First-principles data

At the TASK level, a-Y$_2$O$_3$/a-SiO$_2$ interface with a nearby oxygen vacancy (3.7 Å into the amorphous Y2O3 from interface 1, at a site bonded to 3 Y) (remark: one site in one model; a lower structure may be missing; the same calculation in HSE06 missed its lab check) shows an E(+2/+1) − E$_V$, with E$_V$ of amorphous Y$_2$O$_3$ of 3.76 eV.